First-principles data

formula, space group, case, theory, result
Sr2UCdO6, "Fm-3m, No. 225", -, PBEsol, lowest optical-branch frequency at the BZ center (negative for an imaginary mode) -206.2 cm-1
Ta7Mo, "R-3m, No. 166", uniaxial strain ∥ [1-100]: +1.2%, LDA, density of states N(E) averaged over approximately EF ± 0.2 eV 1.150 states/eV per atom